Within HSE, MgMnPF (space group P4/nmm) is found to have a Δn at 248 nm (HSE06 bands) of 0.642 and a 248 nm refractive index calculated with the HSE06 hybrid functional of 1.94.